Computed values

InNiPt2 in C2/m / LDA / volumetric mass density: 15.89 g/cm^3 / mean nearest-neighbor separation: 2.666 Å / length of lattice vector a: 8.865 Å / unit-cell parameter b: 2.909 Å / c lattice constant: 4.680 Å / angle β between the conventional lattice vectors a and c: 102.5 deg
ordered Ba0.5Sr0.5ZrO3 in Amm2 / PBEsol / volumetric mass density: 5.808 g/cm^3 / mean nearest-neighbor separation: 2.207 Å / length of lattice vector a: 8.308 Å / unit-cell parameter b: 5.877 Å / c lattice constant: 5.895 Å / average distance from the Zr site to its 6 nearest neighbors: 2.081 Å
RbPbI3 in Cmcm / PBEsol / volumetric mass density: 5.264 g/cm^3 / mean nearest-neighbor separation: 3.282 Å / length of lattice vector a: 4.650 Å / unit-cell parameter b: 15.24 Å / c lattice constant: 11.99 Å / average distance from the Rb site to its 8 nearest neighbors: 3.759 Å
Li4TaCo3O8 in R-3m / PBEsol / volumetric mass density: 5.937 g/cm^3 / mean nearest-neighbor separation: 2.026 Å / length of lattice vector a: 5.824 Å / c lattice constant: 14.67 Å / average distance from the Ta site to its 6 nearest neighbors: 2.007 Å
ordered SrZr0.5Ti0.5O3 in P4/mmm / r2SCAN / volumetric mass density: 5.164 g/cm^3 / mean nearest-neighbor separation: 2.143 Å / length of lattice vector a: 4.052 Å / c lattice constant: 8.036 Å / average distance from the Sr site to its 12 nearest neighbors: 2.858 Å
InAgPdFe in F-43m / PBEsol / volumetric mass density: 10.05 g/cm^3 / mean nearest-neighbor separation: 2.744 Å / length of lattice vector a: 6.336 Å / average distance from the Fe site to its 8 nearest neighbors: 2.744 Å
CaZn5O6 in P-4m2 / PBE / volumetric mass density: 4.860 g/cm^3 / mean nearest-neighbor separation: 2.032 Å / length of lattice vector a: 3.367 Å / c lattice constant: 13.95 Å / average distance from the Ca site to its 4 nearest neighbors: 2.212 Å
Mg2Sr in I4/mmm / PBE / volumetric mass density: 2.362 g/cm^3 / mean nearest-neighbor separation: 3.312 Å / length of lattice vector a: 3.928 Å / c lattice constant: 12.41 Å / smallest separation between any magnesium atom and another atom: 3.144 Å
In4GaBi5 in I-4m2 / PBE / volumetric mass density: 6.721 g/cm^3 / mean nearest-neighbor separation: 2.922 Å / length of lattice vector a: 4.800 Å / c lattice constant: 33.75 Å / average distance from the Bi site to its 4 nearest neighbors: 2.935 Å
NbP in Fm-3m / PBE / volumetric mass density: 6.320 g/cm^3 / mean nearest-neighbor separation: 2.534 Å / length of lattice vector a: 5.068 Å / smallest separation between any niobium atom and another atom: 2.534 Å; vs observed: NbP (tetragonal, I41md): density 6.5 g/cm³ (298 K)
PbCdCu2 in Fm-3m / PBEsol / volumetric mass density: 10.48 g/cm^3 / mean nearest-neighbor separation: 2.843 Å / length of lattice vector a: 6.565 Å / average distance from the Cu site to its 8 nearest neighbors: 2.843 Å
Mg4Cd3O7 in R-3m / PBE / volumetric mass density: 5.735 g/cm^3 / mean nearest-neighbor separation: 2.227 Å / length of lattice vector a: 3.146 Å / c lattice constant: 55.37 Å / average distance from the Cd site to its 6 nearest neighbors: 2.344 Å
In8As5Sb3 in Cm / PBE / volumetric mass density: 5.405 g/cm^3 / mean nearest-neighbor separation: 2.705 Å / length of lattice vector a: 14.87 Å / unit-cell parameter b: 4.485 Å / c lattice constant: 15.52 Å / angle β between the conventional lattice vectors a and c: 100.1 deg
Cu5Ir in R-3m / PBE / volumetric mass density: 10.38 g/cm^3 / mean nearest-neighbor separation: 2.437 Å / length of lattice vector a: 4.370 Å / c lattice constant: 14.80 Å / average distance from the Ir site to its 8 nearest neighbors: 2.531 Å
diamond-cubic Ge in Fd-3m / r2SCAN / volumetric mass density: 5.272 g/cm^3 / mean nearest-neighbor separation: 2.458 Å / length of lattice vector a: 5.677 Å / average distance from the Ge site to its 4 nearest neighbors: 2.458 Å; vs observed: density 5.32 g/cm³ (α), a = 5.658 Å (diamond, table headed low temperature)
ordered YIn0.5Ga0.5O3 in P-6m2 / PBE / volumetric mass density: 5.592 g/cm^3 / mean nearest-neighbor separation: 2.081 Å / length of lattice vector a: 3.625 Å / c lattice constant: 11.96 Å / average distance from the Y site to its 6 nearest neighbors: 2.309 Å